DFT results

the Ca4P2O(001)/BaTiF6(10-10) interface was studied in r2SCAN+rVV10, where its work of separation equals 0.490 J/m², its shortest distance across equals 2.18 Å and its interface dipole equals -0.808 eV.
Within r2SCAN+rVV10, I4/mmm Ba2PbO4(112) on P42/nmc ZrO2(101) is found to have a work of separation of 1.44 J/m², a shortest distance across of 2.03 Å and an interface dipole of -1.95 eV.
Within r2SCAN+rVV10, the PtIn2(110)/CuSe2(010) interface is found to have a work of separation of 1.20 J/m², a shortest distance across of 2.43 Å and a contact potential of -0.718 eV.
the LaBO3(101)/Bi12SiO20(100) interface was studied in r2SCAN+rVV10, where its work of separation equals 0.936 J/m², its shortest distance across equals 2.18 Å and its interface dipole equals -0.561 eV.
Within r2SCAN+rVV10, the Mg3NF3(100)/NaBr(100) interface, fit 2 is found to have a work of separation of 0.306 J/m², a shortest distance across of 2.51 Å and an interface dipole of -0.401 eV.
the Ag(110)/Ru5Si3(110) interface was studied in r2SCAN+rVV10, where its work of separation equals 3.00 J/m², its shortest distance across equals 2.38 Å and its contact potential equals -0.467 eV.
I-4 ZnAl2Te4(100) on P63/mmc InGaO3(11-20) was studied in r2SCAN+rVV10, where its work of separation equals 0.357 J/m², its shortest distance across equals 2.93 Å and its interface dipole equals -0.408 eV.
the CrSb(10-11)/α-W(100) interface was studied in r2SCAN+rVV10, where its work of separation equals 3.76 J/m², its shortest distance across equals 2.47 Å and its contact potential equals -0.998 eV.